Simulation summary

crystal; space group; method; average volume per atom [Å3/atom]
PbHgS2; P4/mmm, No. 123; BEEF-vdW; 25.2